Simulation summary

Task: estimate the DFT (PBE) result for orthorhombic Ta₂MoSi₆ (space group Immm).
Answer: atomic volume 14.4 Å³ per atom